At the r²SCAN level, Zr on Al's site next to interstitial H in wurtzite AlN (space group P63mc) (in its lowest form at each charge) (remark: the pair may not be bound; not checked against measurements) shows a transition level ε(0/2+) measured from the VBM of 1.81 eV, a pressure coefficient of the (+2/0) transition level relative to the valence band maximum of 1 meV/GPa and a pressure derivative of the (+2/0) level depth below the conduction-band minimum of 41 meV/GPa.